Computed values

We ran rev-vdW-DF2 on MgSnF4 (magnesium tin fluoride) [Pmn21] (at the lattice parameters of MgGeF4) and found that its calculated band gap is 3.48 eV. We ran DFT (PBEsol) on L12 GaFe3 [Pm-3m] (in the ferromagnetic phase) and found that its formation energy is -0.13 eV per atom.